Computed values

Pb2CdSnS4 in P2/m by DFT (r2SCAN) → average distance from S to its 6 nearest neighbors 2.903 angstrom
Ba2SrMgSe2S2 in Pm, 3 + 3 superlattice by hybrid DFT (HSE06) → average distance from S to its 6 nearest neighbors 3.044 angstrom, average distance from Se to its 6 nearest neighbors 3.120 angstrom